triclinic Sb4Se3Te3 [P-1, No. 2] was studied in PBE+D3(BJ) (remark: doubtful: it relaxed to a cell whose proportions differ from the given one's by over 8%; without LO-TO splitting), where its highest-frequency Γ mode without LO–TO splitting equals 187 cm-1.